Simulation summary

Mo2NbTi(010) slab (Imm2), 4.4 Å film by LDA (remark: doubtful: it includes the strain energy of another functional's geometry) -> surface energy per unit area 2.72 J/m²
NiCo3Si4(001) slab (P2_1), 8.9 Å film by MACE-MPA-0 (machine-learned potential) -> surface energy per unit area 1.54 J/m²
GaSb(110) slab, 6.6 Å film by PBE -> surface energy per unit area 0.47 J/m²
AuPt(11-20) slab (P-6m2), 12.5 Å film by PBEsol -> surface energy per unit area 1.64 J/m²
Al6C3SeS2(10-10) slab (P31m), 10.4 Å film by PBE (remark: doubtful: it includes the strain energy of another functional's geometry) -> surface energy per unit area 1.12 J/m²
scotlandite (PbSO3), (010) surface, 10.8 Å film by SevenNet-0 (machine-learned potential) -> surface energy per unit area 0.28 J/m²
2H-ZnS(10-10) slab, 6.6 Å film by PBE+D3 (remark: doubtful: it includes the strain energy of another functional's geometry) -> surface energy per unit area 0.62 J/m²
zinc-blende FeN (F-43m), (110) surface, 10.5 Å film by PBE -> surface energy per unit area 1.45 J/m²
wurtzite InSb(11-20) slab, 6.9 Å film by PBEsol -> surface energy per unit area 0.41 J/m²
fcc Co(111) slab, 12.0 Å film by LDA (remark: doubtful: it includes the strain energy of another functional's geometry) -> surface energy per unit area 2.63 J/m²; vs experimental value: Co (Fm-3m): mean surface energy 2.282 J/m² (high temperature, near melting point)
β-Sn3N4(0001) slab, 3.4 Å film by PBEsol -> surface energy per unit area 0.90 J/m²
delta′-Al3Li(111) slab (Pm-3m), 9.3 Å film by MACE-MPA-0 (machine-learned potential) -> surface energy per unit area 0.62 J/m²
NiAs-type SnAu(10-10) slab, 15.0 Å film by LDA (remark: doubtful: it includes the strain energy of another functional's geometry) -> surface energy per unit area 0.90 J/m²
B20 FeSi(001) slab, 6.6 Å film by PBE (remark: doubtful: it includes the strain energy of another functional's geometry) -> surface energy per unit area 2.39 J/m²
wurtzite InAs (P63mc), (11-20) surface, 6.4 Å film by r2SCAN -> surface energy per unit area 0.55 J/m²; vs experimental value: InAs (F-43m): surface energy 0.43 J/m² (single crystal, (110) face, indentation)
CuH2 (P42/mnm), (100) surface, 8.3 Å film by PET-MAD-S 1.6 (machine-learned potential) -> surface energy per unit area 0.30 J/m²
Cu3Au-type Ni3Pt(111) slab, 10.6 Å film by PBEsol (remark: doubtful: it includes the strain energy of another functional's geometry) -> surface energy per unit area 2.12 J/m²
AgO4I(100) slab (I-42m), 13.0 Å film by RPBE (remark: doubtful: it includes the strain energy of another functional's geometry) -> surface energy per unit area -0.14 J/m²
rock-salt ZrN (Fm-3m), (001) surface, 20.5 Å film by PBE (remark: doubtful: it includes the strain energy of another functional's geometry) -> surface energy per unit area 1.34 J/m²
tetragonal SnP(110) slab, 10.8 Å film by PBEsol -> surface energy per unit area 0.60 J/m²
AlB2(11-20) slab (P6/mmm), 9.0 Å film by PBE (remark: doubtful: it includes the strain energy of another functional's geometry) -> surface energy per unit area 2.26 J/m²
NiIn2 (I4/mcm), (100) surface, 9.5 Å film by PBEsol -> surface energy per unit area 1.00 J/m²
CdAg2Li(110) slab (Fm-3m), 6.9 Å film by PBEsol -> surface energy per unit area 0.90 J/m²
Co3Ta(0001) slab (R-3m), 10.3 Å film by PBEsol -> surface energy per unit area 2.93 J/m²